Simulation summary

tetragonal Ba3GeSe4 (P4/mmm) by DFT-r2SCAN => strong optical absorption onset E_onset at 10 μm⁻¹ 1.609 eV, reflectance R at λ = 589 nm 36.86 %, optical constant n at 589 nm 3.205, extinction coefficient at 589 nm 1.619, optical constant n at 193 nm 2.155, extinction coefficient at 193 nm 1.388
K2Zr2O5 (C2/m), on the lattice of K2Ti2O5 by DFT-PBEsol => strong optical absorption onset E_onset at 10 μm⁻¹ 4.951 eV, reflectance R at λ = 589 nm 10.68 %, optical constant n at 589 nm 1.971, extinction coefficient at 589 nm 0.000, optical constant n at 193 nm 2.523, extinction coefficient at 193 nm 0.890
Y2Se3 (P-3m1), +1.5% shear strain between [1-100] and [0001] by DFT (LDA) => strong optical absorption onset E_onset at 10 μm⁻¹ 2.121 eV, reflectance R at λ = 589 nm 34.35 %, optical constant n at 589 nm 3.773, extinction coefficient at 589 nm 0.453, optical constant n at 193 nm 1.559, extinction coefficient at 193 nm 2.209
tetragonal Ag3CuS2 (I4_1/a), -0.8% biaxial strain in the (001) plane by DFT-HSE06 => strong optical absorption onset E_onset at 10 μm⁻¹ 2.648 eV, reflectance R at λ = 589 nm 28.81 %, optical constant n at 589 nm 3.311, optical constant n at 193 nm 1.992, extinction coefficient at 193 nm 1.703
Mg2CuGaSe4 (I-4) by DFT-r2SCAN => strong optical absorption onset E_onset at 10 μm⁻¹ 2.450 eV, reflectance R at λ = 589 nm 22.23 %, optical constant n at 589 nm 2.774, extinction coefficient at 589 nm 0.155, optical constant n at 193 nm 2.632, extinction coefficient at 193 nm 1.978
orthorhombic Cd3HgS4 (Amm2), -1.5% biaxial strain in the (010) plane by mBJ => strong optical absorption onset E_onset at 10 μm⁻¹ 3.174 eV, reflectance R at λ = 589 nm 16.73 %, optical constant n at 589 nm 2.384, extinction coefficient at 589 nm 0.023, optical constant n at 193 nm 2.304, extinction coefficient at 193 nm 1.077
monoclinic InNa4S8ScY2 (C2/m), +3% biaxial strain in the (100) plane by DFT-PBEsol => strong optical absorption onset E_onset at 10 μm⁻¹ 2.533 eV, reflectance R at λ = 589 nm 23.91 %, optical constant n at 589 nm 2.910, extinction coefficient at 589 nm 0.099, optical constant n at 193 nm 2.025, extinction coefficient at 193 nm 1.746
Ruddlesden-Popper Ba2SnO4 (I4/mmm) by SCAN => strong optical absorption onset E_onset at 10 μm⁻¹ 4.572 eV, reflectance R at λ = 589 nm 11.85 %, optical constant n at 589 nm 2.050, extinction coefficient at 589 nm 0.000, optical constant n at 193 nm 2.510, extinction coefficient at 193 nm 0.764
pyrite-type O2Zn by DD-PBE0 => strong optical absorption onset E_onset at 10 μm⁻¹ 5.336 eV, reflectance R at λ = 589 nm 8.380 %, optical constant n at 589 nm 1.815, extinction coefficient at 589 nm 0.000, optical constant n at 193 nm 1.999, extinction coefficient at 193 nm 0.272
tetragonal CO2 (P4_2/mnm), at 4 GPa by r2SCAN+D3(BJ) => strong optical absorption onset E_onset at 10 μm⁻¹ 8.187 eV, reflectance R at λ = 589 nm 6.053 %, optical constant n at 589 nm 1.653, extinction coefficient at 589 nm 0.000, optical constant n at 193 nm 1.917, extinction coefficient at 193 nm 0.000; vs lab value: CO2 (solid, Pa-3) at ambient pressure: refractive index 1.41 (at 589 nm)
orthorhombic Se5V2 (Pmmn) by DFT-r2SCAN => strong optical absorption onset E_onset at 10 μm⁻¹ 0.773 eV, reflectance R at λ = 589 nm 37.07 %, optical constant n at 589 nm 3.340, extinction coefficient at 589 nm 1.547, optical constant n at 193 nm 1.035, extinction coefficient at 193 nm 1.037
HCl3 (P21/m) by r2SCAN+D3(BJ) => strong optical absorption onset E_onset at 10 μm⁻¹ 3.664 eV, reflectance R at λ = 589 nm 7.873 %, optical constant n at 589 nm 1.780, extinction coefficient at 589 nm 0.000, optical constant n at 193 nm 1.935, extinction coefficient at 193 nm 0.070